Simulation summary

| compound | case | method | remark | shortest edge of the pseudocubic cell [Å] | middle edge of the pseudocubic cell [Å] | longest edge of the pseudocubic cell [Å] |
|---|---|---|---|---|---|---|
| antipolar Pbca-HfO2 with 6.25% of the host cations replaced by gadolinium and 1.56% of the oxygen sites left vacant to compensate | 0 GPa, Hf30Gd2O63 quasirandom supercell, single configuration | r2SCAN | not checked against measurements | 5.043 | 5.090 | 5.249 |
| HfO2:Bi (6.25 cat%) in the monoclinic P21/c phase with compensating V_O on 1.56% of sites | 0 GPa, Hf30Bi2O63 quasirandom supercell, single configuration | LDA | not checked against measurements | 5.063 | 5.177 | 5.227 |
| polar orthorhombic (Pca21) Hf0.5Zr0.5O2 with Ti on 6.25% of the cation sites | εxx = εyy = +3% referred to the polar phase's (001) plane, this phase's own lowest-energy orientation, one SQS realization, Hf15Zr15Ti2O64 | r2SCAN+rVV10 | not checked against measurements | 4.947 | 5.169 | 5.400 |
| ZrO2 in the tetragonal P42/nmc phase | epitaxially strained to the (101) plane of the polar phase at 0% biaxial strain, in its own lowest-energy orientation | LDA | not checked against measurements | 5.016 | 5.041 | 5.125 |
| tetragonal (P42/nmc) Hf0.5Zr0.5O2 with La on 12.5% of the cation sites and W on 6.25% of the cation sites | stress-free, one quasi-random Hf13Zr13La4W2O64 cell | r2SCAN+rVV10 | not checked against measurements; the tetragonal cell is distorted, and is tetragonal only on average | 5.098 | 5.200 | 5.351 |
| P21/c ZrO2 with 6.25% of the cations replaced by Ti | εxx = εyy = -3% referred to the polar phase's (001) plane, this phase's own lowest-energy orientation, one SQS realization, Zr30Ti2O64 | r2SCAN | not checked against measurements | 4.901 | 5.129 | 5.423 |
| ZrO2:La (12.5 cat%) in the monoclinic P21/c phase with compensating V_O on 3.12% of sites | εxx = εyy = +2% referred to the polar phase's (111) plane, this phase's own lowest-energy orientation, one SQS realization, Zr28La4O62 | PBEsol | not checked against measurements | 5.067 | 5.185 | 5.374 |
| sub-stoichiometric tetragonal Hf0.5Zr0.5O2 (P42/nmc) with 1.56% uncompensated vacancies on O sites | εxx = εyy = -2% referred to the polar phase's (111) plane, this phase's own lowest-energy orientation, one SQS realization, Hf16Zr16O63 | r2SCAN | not checked against measurements; the tetragonal cell is distorted, and is tetragonal only on average | 5.121 | 5.124 | 5.285 |